Computed values

| Crystal | Symmetry | System | Functional | Remark | Result |
|---|---|---|---|---|---|
| CsKSeF6 | P312 | neutral H interstitial, 27-atom cell, from the pure elements | hybrid DFT (HSE06) | doubtful: it includes the strain energy of another functional's geometry | formation energy 2.31 eV |
| orthorhombic Ga<sub>6</sub>Fe<sub>6</sub>Hf | Immm, no. 71 | neutral point defect Hf<sub>Ga</sub> (site 1 of 3), supercell of 26 atoms | BEEF-vdW | - | density of states within about 0.4 eV of the Fermi level 0.620 states/eV per atom; spin polarisation near the Fermi level -23.01 %; net spin moment of the cell 20.73 μB; largest spin moment on one atom 1.963 μB |
| monoclinic Ga<sub>3</sub>AlIn<sub>6</sub>P<sub>2</sub>As<sub>8</sub> | C2, no. 5 | - | DFT (r2SCAN) | - | formation energy -0.41 eV/atom |
| rhombohedral Mo<sub>3</sub>Ta<sub>4</sub> | R-3m, no. 166 | point defect Hf<sub>Ta</sub> (site 1 of 2), 1-in-16 replacement | OFR2 | doubtful: it includes the strain energy of another functional's geometry | substitution energy 0.50 eV |
| 2H-barium nickelate | - | point defect Ti<sub>Ni</sub>, 1-in-6 replacement | GW (G0W0 from r2SCAN) | - | calculated widest gap near the Fermi level 3.029 eV; calculated gap between filled and empty levels 3.029 eV |
| tetragonal HfGeO<sub>4</sub> (hafnium germanate) | P-42<sub>1</sub>m, no. 113 | (100)-oriented surface, 6.9-Å-thick slab | DFT (PBEsol) | - | electron affinity 4.52 eV |
| orthorhombic NiPtRuV | Pmmm, no. 47 | point defect Nb<sub>V</sub>, 1-in-8 replacement | DFT (r2SCAN) | - | lattice constant a 3.584 Å; lattice constant b 3.726 Å; lattice constant c 3.930 Å; mean distance from the doped site to its 12 nearest neighbours 2.695 Å; change in volume per atom 1.166 % |
| orthorhombic Al<sub>4</sub>CuPt<sub>3</sub>Ca<sub>2</sub> | C222, no. 21 | point defect Ni<sub>Al</sub> (site 1 of 3), 1-in-12 replacement | HISS | - | density of states within about 0.4 eV of the Fermi level 0.339 states/eV per atom |
| trigonal In<sub>2</sub>Pd<sub>2</sub>Sc | P-3m1, no. 164 | - | PET-OMAD-S (machine-learned potential) | - | elastic constant C44 36.98 GPa; Poisson's ratio (Hill average) 0.320; longitudinal speed of sound in a polycrystal 4.384 km/s; transverse speed of sound in a polycrystal 2.255 km/s; elastic Debye temperature 279.2 K |
| Cu8O7 | I-4m2 | neutral Cu vacancy (3-fold site), 30-atom cell | DFT (PBEsol) | doubtful: it relaxed to a cell whose proportions differ from the given one's by over 8% | density of states within about 0.4 eV of the Fermi level 0.584 states/eV per atom; spin polarisation near the Fermi level -0.24 %; net spin moment of the cell 0.302 μB; largest spin moment on one atom 0.096 μB |
| tetragonal Sn<sub>4</sub>ZnCu<sub>3</sub>Sr<sub>2</sub> | P-4m2, no. 115 | neutral point defect V<sub>Sn</sub> (site 1 of 3), 30-atom supercell, elemental reference states | DFT (r2SCAN) | - | formation energy 1.21 eV |
| CuAuYMg | - | (110) thin film, thickness ≈ 7 Å, Li substituted for the outermost Au | hybrid DFT (HSE06) | - | work function 3.15 eV |
| cubic Ba<sub>4</sub>LiSb<sub>3</sub>O<sub>12</sub> | Im-3m, no. 229 | point defect Sr<sub>Ba</sub>, 1-in-8 replacement | MACE-MPA-0+D3(BJ) (machine-learned potential) | - | substitution energy 0.00 eV |
| trigonal Zr<sub>2</sub>N | P-3m1, no. 164 | neutral point defect C<sub>i</sub>, supercell of 27 atoms | hybrid DFT (HSE06) | - | density of states within about 0.4 eV of the Fermi level 0.500 states/eV per atom |
| triclinic Ga<sub>2</sub>ZnBa<sub>8</sub> | P-1, no. 2 | neutral point defect Ga<sub>i</sub>, supercell of 33 atoms | hybrid DFT (HSE06) | - | density of states within about 0.4 eV of the Fermi level 0.804 states/eV per atom |
| monoclinic Pd<sub>2</sub>GeSi | P2<sub>1</sub>, no. 4 | - | DFT (LDA) | doubtful: it includes the strain energy of another functional's geometry | formation energy -0.42 eV/atom |